Calculated properties

PBE0-D3(BJ)/SMD//B3LYP-D4 predicts that the aqueous cleavage of the Al-O bond of Al(OH)2(H2O)-OAl(OH)2(H2O) (a cluster model of Al2O3) by H2O2 (keeping its O-O bond) (3 further explicit waters, etchant at 1 mol/L, a path on which the metal first binds the new group) (remark: this method missed its lab check; the metal has fewer neighbors than in many solids, so may react far more easily than its film; the metal may hold too few waters; ωB97M-V's barriers on metals are below measured ones; forms with a further bridge, which can be much lower, were left out) has a free energy of activation ΔG$_{act}$ (25 °C, max. rise from reactants or any prior minimum) of 50.5 kJ/mol and a common logarithm of the transition-state theory (TST) rate per bond per second in 1 molar etchant at 25 °C of 3.9. ωB97M-V/C-PCM//B3LYP-D4 gives HF cleavage of Si-C in Si(OH)$_{3}$-C$_{6}$H$_{5}$(aq), a cluster model of a low-κ film as made or after plasma (3 more waters included explicitly, 1 mol dm⁻³ etchant, proceeds directly with no adduct) (remark: this method missed its lab check) a free energy of activation ΔG$_{act}$ (25 °C, max. rise from reactants or any prior minimum) of 133.7 kJ/mol and a common logarithm of the transition-state theory (TST) rate per bond per second in 1 molar etchant at 25 °C of -10.6. r2SCAN-D4/SMD//B3LYP-D4 gives hydrolysis of the Ge–O bond of Ge(OH)$_{3}$-OSiH$_{3}$ (a cluster model of SiGe oxide) in aqueous solution (2 additional explicit water molecules, pure water, associative mechanism) (remark: this method missed its lab check) a free energy of activation ΔG$_{act}$ (25 °C, max. rise from reactants or any prior minimum) of 41.6 kJ/mol and a base-10 logarithm of the per-bond Eyring rate (s⁻¹) in neat water at 25 °C of 5.5. ωB97M-V/SMD//B3LYP-D4 predicts that Si–N bond cleavage by HF at SiF$_{2}$-NH in the SiF$_{2}$NH(SiH$_{2}$NH) ring (silicon nitride cluster model) in aqueous solution (3 additional explicit waters, etchant concentration 1 mol/L, associative mechanism, alternative to the lowest-energy path located) (remark: this method missed its lab check; ωB97M-V's Si-N barriers are far below those from measured etch rates) has a free energy of activation ΔG$_{act}$ (25 °C, max. rise from reactants or any prior minimum) of 38.0 kJ/mol. r2SCAN-D4/SMD//B3LYP-D4 predicts that the aqueous cleavage of the Si-O bond of SiF-O at a bridgehead of the cage Si(OSiH2O)3SiH (a cluster model of SiO2) by HF2⁻ (3 added explicit waters, c(etchant) = 1 mol/L, along the associative path) (remark: this method missed its lab check) has a free energy of activation ΔG$_{act}$ (25 °C, max. rise from reactants or any prior minimum) of 43.5 kJ/mol and a common logarithm of the transition-state theory (TST) rate per bond per second in 1 molar etchant at 25 °C of 5.2. PBE0-D3(BJ)/SMD//B3LYP-D4 gives the aqueous cleavage of the Si-N bond of Si(OSiH3)3-NHSiH3 (a cluster model of silicon oxynitride) by HF with HCl (3 further explicit waters, etchant at 1 mol/L, its parts already together, associative path) (remark: this method missed its lab check; ωB97M-V's Si-N barriers are far below those from measured etch rates) a free energy of activation ΔG$_{act}$ (25 °C, max. rise from reactants or any prior minimum) of 43.6 kJ/mol and a log10 of the per-bond transition state theory rate in s⁻¹ at 25 °C with 1 M preformed etchant complex of 5.2. LC-ωPBE-D3(BJ)/SMD//B3LYP-D4 predicts that Ga-O bond breaking by acid hydrolysis (H$_{3}$O⁺, aqueous) in the Ga(OH)$_{2}$(H$_{2}$O)-OGa(OH)$_{2}$(H$_{2}$O) cluster model of Ga$_{2}$O$_{3}$ (3 additional explicit water molecules, 1 M etchant, hydrolysis) (remark: this method missed its lab check; the metal has fewer neighbors than in many solids, so may react far more easily than its film; the metal may hold too few waters; ωB97M-V's barriers on metals are below measured ones; forms with a further bridge, which can be much lower, were left out) has a free energy of activation ΔG$_{act}$ (25 °C, max. rise from reactants or any prior minimum) of 36.0 kJ/mol and a common logarithm of the transition-state theory (TST) rate per bond per second in 1 molar etchant at 25 °C of 6.5. r2SCAN-D4/SMD//B3LYP-D4 predicts that the aqueous cleavage of the Si-O bond of Si(OH)3-OPO(OH)2 (a cluster model of phosphosilicate glass) by HF with H3PO4 (3 further explicit waters, etchant at 1 mol/L, its parts already together, associative path) (remark: this method missed its lab check) has a free energy of activation ΔG$_{act}$ (25 °C, max. rise from reactants or any prior minimum) of 38.0 kJ/mol and a log10 of the per-bond transition state theory rate in s⁻¹ at 25 °C with 1 M preformed etchant complex of 6.1. LC-ωPBE-D3(BJ)/SMD//B3LYP-D4 gives the aqueous cleavage of the Si-N bond of Si(SiH3)3-NHSiH3 (a cluster model of silicon-rich nitride) by water (3 further explicit waters, in pure water, an alternative to the lowest path found, direct path with no adduct) (remark: this method missed its lab check; ωB97M-V's Si-N barriers are far below those from measured etch rates) a free energy of activation ΔG$_{act}$ (25 °C, max. rise from reactants or any prior minimum) of 105.0 kJ/mol. ωB97M-V/C-PCM//B3LYP-D4 gives Si–O bond cleavage by aqueous OH⁻ in the low-k organosilicate cluster model Si(CH$_{3}$)(OH)$_{2}$-OSiH$_{3}$ (no further explicit waters, etchant at 1 mol/L, associative path) (remark: this method missed its lab check; with so few waters the barrier may be far off) a free energy of activation ΔG$_{act}$ (25 °C, max. rise from reactants or any prior minimum) of 53.2 kJ/mol and a common logarithm of the transition-state theory (TST) rate per bond per second in 1 molar etchant at 25 °C of 3.5. ωB97M-V/SMD//B3LYP-D4 gives the aqueous oxidation of the Si-Si bond of SiH2-SiH2 in the ring SiH2(SiH2)5 (a cluster model of amorphous silicon) by H2O2 (3 further explicit waters, etchant at 1 mol/L, multistep oxidation) (remark: this method missed its lab check) a free energy of activation ΔG$_{act}$ (25 °C, max. rise from reactants or any prior minimum) of 128.7 kJ/mol, a common logarithm of the transition-state theory (TST) rate per bond per second in 1 molar etchant at 25 °C of -9.7 and a per-bond log_10(k$_{TST}$/L mol⁻¹ s⁻¹) at 25 °C in the dilute limit of -9.7. ωB97M-V/C-PCM//B3LYP-D4 gives the aqueous cleavage of the Ge-O bond of GeF3-OSi(OH)3 (a cluster model of a silicate of Ge) by water (3 further explicit waters, in pure water, an alternative to the lowest path found, associative path) (remark: this method missed its lab check) a free energy of activation ΔG$_{act}$ (25 °C, max. rise from reactants or any prior minimum) of 55.8 kJ/mol. ωB97M-V/SMD//B3LYP-D4 gives the cleavage of the Zn–O bond of the Zn(OH)(H$_{2}$O)$_{2}$–OGa(OH)$_{2}$(H$_{2}$O) cluster by H$_{3}$PO$_{4}$ in aqueous solution (model of In, Ga, Zn or Sn oxide, e.g. IGZO or ITO) (3 added explicit waters, c(etchant) = 1 mol/L, via initial addition of the new group to the metal) (remark: this method missed its lab check; the metal has fewer neighbors than in many solids, so may react far more easily than its film; the metal may hold too few waters; ωB97M-V's barriers on metals are below measured ones; forms with a further bridge, which can be much lower, were left out) a free energy of activation ΔG$_{act}$ (25 °C, max. rise from reactants or any prior minimum) of 33.7 kJ/mol and a common logarithm of the transition-state theory (TST) rate per bond per second in 1 molar etchant at 25 °C of 6.9. PBE0-D3(BJ)/SMD//B3LYP-D4 gives the aqueous cleavage of the Si-C bond of SiF3-C2H5 (a cluster model of a low-k film, as made or after a plasma) by acid hydrolysis with H3O⁺ (3 further explicit waters, etchant at 1 mol/L, associative path) (remark: this method missed its lab check; probably too high, as the hydronium must stay beside the bond) a free energy of activation ΔG$_{act}$ (25 °C, max. rise from reactants or any prior minimum) of 175.8 kJ/mol and a common logarithm of the transition-state theory (TST) rate per bond per second in 1 molar etchant at 25 °C of -18.0. LC-ωPBE-D3(BJ)/SMD//B3LYP-D4 gives the aqueous cleavage of the Ge-N bond of GeF3-NH2 (a cluster model of the oxidised surface of a nitride of Ge) by HF with H3O⁺ (3 further explicit waters, etchant at 1 mol/L, its parts already together, an alternative to the lowest path found, associative path) (remark: this method missed its lab check; rough, as a constrained structure stands in for a saddle) a free energy of activation ΔG$_{act}$ (25 °C, max. rise from reactants or any prior minimum) of 101.9 kJ/mol. ωB97M-V/C-PCM//B3LYP-D4 predicts that aqueous cleavage of the Si-C bond of Si(OH)$_{2}$F-CH$_{2}$SiH$_{3}$ (a cluster model of SiC or SiCO) by two HF molecules (associative mechanism, 3 additional explicit waters, preformed etchant complex at 1 mol/L) (remark: this method missed its lab check; B3LYP-D4 and ωB97M-V disagree, so the saddle may be misplaced) has a free energy of activation ΔG$_{act}$ (25 °C, max. rise from reactants or any prior minimum) of 143.5 kJ/mol and a log10 of the per-bond transition state theory rate in s⁻¹ at 25 °C with 1 M preformed etchant complex of -12.4. ωB97M-V/SMD//B3LYP-D4 predicts that the breaking of the Si-N bond by F⁻(aq) in silicon nitride modeled as the cluster SiF$_{3}$-NHSiF$_{3}$ (3 additional explicit waters, etchant concentration 1 mol/L, associative mechanism, alternative to the lowest-energy path located) (remark: this method missed its lab check; ωB97M-V's Si-N barriers are far below those from measured etch rates) has a free energy of activation ΔG$_{act}$ (25 °C, max. rise from reactants or any prior minimum) of 57.0 kJ/mol. ωB97M-V/SMD//B3LYP-D4 predicts that the aqueous cleavage of the Si-N bond of Si(NH2)(OH)2-N(SiH3)2 (a cluster model of silicon nitride) by F⁻ with NH4⁺ (3 further explicit waters, etchant at 1 mol/L, its parts already together, associative path) (remark: this method missed its lab check; ωB97M-V's Si-N barriers are far below those from measured etch rates) has a free energy of activation ΔG$_{act}$ (25 °C, max. rise from reactants or any prior minimum) of 48.9 kJ/mol and a log10 of the per-bond transition state theory rate in s⁻¹ at 25 °C with 1 M preformed etchant complex of 4.2. PBE0-D3(BJ)/SMD//B3LYP-D4 predicts that the aqueous cleavage of the Si-O bond of Si(OSiH3)(OH)2-OH (a cluster model of SiO2) by water (3 further explicit waters, in pure water, associative path) (remark: this method missed its lab check) has a free energy of activation ΔG$_{act}$ (25 °C, max. rise from reactants or any prior minimum) of 79.2 kJ/mol and a base-10 logarithm of the per-bond Eyring rate (s⁻¹) in neat water at 25 °C of -1.1. PBE0-D3(BJ)/SMD//B3LYP-D4 gives the aqueous cleavage of the Si-N bond of Si(NHSiH3)(NH2)2-NH2 (a cluster model of silicon nitride) by HF2⁻ with NH4⁺ (3 further explicit waters, etchant at 1 mol/L, its parts already together, associative path) (remark: this method missed its lab check; ωB97M-V's Si-N barriers are far below those from measured etch rates) a free energy of activation ΔG$_{act}$ (25 °C, max. rise from reactants or any prior minimum) of 30.5 kJ/mol and a log10 of the per-bond transition state theory rate in s⁻¹ at 25 °C with 1 M preformed etchant complex of 7.5. ωB97M-V/SMD//B3LYP-D4 predicts that hydrolysis of the Ge–O bond of Ge(OH)F$_{2}$-OSiH$_{3}$ (a cluster model of SiGe oxide) in aqueous solution (+3 explicit H2O, pure H2O, associative, not the lowest path found) (remark: this method missed its lab check; rough, as a constrained structure stands in for a saddle) has a free energy of activation ΔG$_{act}$ (25 °C, max. rise from reactants or any prior minimum) of 30.7 kJ/mol. ωB97M-V/C-PCM//B3LYP-D4 gives H$_{3}$PO$_{4}$-induced splitting of GaCl$_{2}$(H$_{2}$O)-SbH$_{2}$ (GaSb model cluster) at its Ga–Sb bond under aqueous conditions (3 added explicit waters, c(etchant) = 1 mol/L, via initial addition of the new group to the metal) (remark: this method missed its lab check; the metal has fewer neighbors than in many solids, so may react far more easily than its film; the metal may hold too few waters; ωB97M-V's barriers on metals are below measured ones) a free energy of activation ΔG$_{act}$ (25 °C, max. rise from reactants or any prior minimum) of 103.9 kJ/mol and a common logarithm of the transition-state theory (TST) rate per bond per second in 1 molar etchant at 25 °C of -5.4. ωB97M-V/SMD//B3LYP-D4 predicts that cleavage of the Si-C bond in SiF$_{3}$-CH$_{2}$OH by aqueous OH⁻, a cluster model for as-deposited and plasma-treated low-k dielectrics (3 added explicit waters, c(etchant) = 1 mol/L, along the associative path) (remark: this method missed its lab check) has a free energy of activation ΔG$_{act}$ (25 °C, max. rise from reactants or any prior minimum) of 138.8 kJ/mol, a common logarithm of the transition-state theory (TST) rate per bond per second in 1 molar etchant at 25 °C of -11.5 and a per-bond log_10(k$_{TST}$/L mol⁻¹ s⁻¹) at 25 °C in the dilute limit of 1.7. ωB97M-V/C-PCM//B3LYP-D4 predicts that the aqueous cleavage of the Si-Br bond of SiH(SiH3)2-Br (a cluster model of silicon after a halogen's etch) by water (helped by HF) (3 further explicit waters, etchant at 1 mol/L, associative path) (remark: this method missed its lab check; counts from a minimum that may not be reached; rough, as its top isn't a saddle) has an activation free energy at 25 °C (largest rise from the reactants or any earlier minimum, on or off the pathway) of 32.5 kJ/mol.